Computed values

With DFT (r2SCAN), we obtain for a recoiling Ge atom in Ge [Fd-3m] (bonded to 4 Ge, 144-atom cell at 0 K, kicked about 3° off [-1-1-1], 69° from pointing at a bonded neighbour, on a line that passes 2.1 Å from the Ge atom 4.2 Å ahead, one trajectory after a recoil of 9.95 eV) (remark: not checked against measurements) an E_stored (relaxed defect configuration) of 6.01 eV.